compound; symmetry; theory; result
cesium nickel palladium selenide Cs2Ni2PdSe4; C2/m; GGA-PBE; "enthalpy of mixing ΔH_mix from the Fmmm end members Cs2Ni3Se4 and Cs2Pd3Se4 -2.639 meV/atom; maximum zone-centre vibrational frequency of the computational cell 293.2 cm⁻¹"
cesium nickel palladium selenide Cs2NiPd2Se4; Fmmm; GGA-PBE; "enthalpy of mixing ΔH_mix from the Fmmm end members Cs2Ni3Se4 and Cs2Pd3Se4 -3.658 meV/atom; modulus of rigidity (Hill average) 5.14 GPa; modulus of elasticity (Hill average) 13.91 GPa; maximum zone-centre vibrational frequency of the computational cell 291.2 cm⁻¹; VRH Poisson's ratio 0.354; longitudinal wave velocity of the polycrystalline aggregate 2.106 km s⁻¹"